Computed values

CrRuTcO6 (chromium ruthenium technetium oxide) in R3; r²SCAN+U; shear modulus 90 GPa; Young's modulus 228 GPa
In2SnO5 (indium tin oxide) in P-1; r²SCAN+rVV10; energy of formation -1.86 eV/atom
CsFeO2 (cesium iron oxide) in P42/mnm; r²SCAN+U; energy of formation -1.68 eV/atom
Ti3MnO (titanium manganese oxide) in Pm-3m; PBEsol+DMFT at 600 K with a fixed double counting; magnetic ions' share of the states at the poorer edge of the gap by DMFT, taken as 0 if there is no gap or a wide band sets it 0.00 %